DFT results

CaMgRh4O8 (space group F-43m) by MACE-MPA-0 (machine-learned potential) → bulk modulus B 149 GPa
Cs2SnBr2I4 (space group Imm2), (1 1 0)-oriented surface, 13.7 Å thick film by PBE → electron affinity χ 5.06 eV
InSbSeTe2 (space group R3m), isolated sheet, number of layers: 1 by HSE03 → calculated E_gap 0.88 eV
Hf2ZrSnO8 (space group Pmmm), neutral V_O (next to 2 Hf and 1 Zr), 24-atom supercell, elemental reference states by MACE-MPA-0+D3(BJ) (machine-learned potential) → energy of formation 6.03 eV
MgZn4S5 (space group Imm2), (1 0 0)-oriented surface, 7.6 Å thick film by r2SCAN → surface energy 0.56 J/m2
W2SSe3 (space group P3m1), Bi_S, 1-in-4 replacement by PBE (remark: doubtful: the moment doesn't fit the electron count, so bands are partly filled on this k-mesh) → total spin magnetic moment of the cell 0.607 μB, highest spin moment of any atom 0.165 μB
Al3PAsSb (space group Cm), (0 1 0)-oriented surface, 6.1 Å thick film by LDA → electron affinity χ 5.30 eV
TaNbAsP (space group Imm2), (0 1 0)-oriented surface, 5.1 Å thick film by optB88-vdW (remark: doubtful: it includes the strain energy of another functional's geometry) → surface energy 2.71 J/m2
NbWS2Te2 (space group P-6m2) by rev-vdW-DF2 (remark: doubtful) → electronic density of states near the Fermi level (within about 0.4 eV) 0.526 states/eV per atom
TaW2CN2 (space group Amm2), (0 1 0)-oriented surface, 17.6 Å thick film by PBE → nearest-neighbor distance averaged over all atoms 2.169 Å, film thickness (nucleus to nucleus) 15.86 Å, minimum interatomic distance 2.043 Å
Mo2S3Se (space group Cm), isolated sheet, number of layers: 1 by rev-vdW-DF2 → electron band mass 0.53 m_0
Y2O3 (yttrium oxide) (space group R-3c) by PBE0 → calculated E_gap 6.80 eV [lab value: Y2O3 (Ia-3): band gap 5.6 eV (approximate)]
Ca2TiGeN4 (space group I-4) by SevenNet-l3i5 (machine-learned potential) → ΔH_f -1.00 eV/atom
Ga4AlAs4Sb (space group Imm2), (1 0 0)-oriented surface, 6.2 Å thick film by PBE → nearest-neighbor distance averaged over all atoms 2.506 Å, film thickness (nucleus to nucleus) 4.916 Å, minimum interatomic distance 2.470 Å
body-centered cubic molybdenum, (1 1 1)-oriented surface, 3.6 Å thick film by r2SCAN → vacuum work function 4.09 eV [lab value: work function 4.55 eV (bcc, single crystal, (111) face)]
IrCuAl4 (space group R-3m) by PBE → bulk modulus B 109 GPa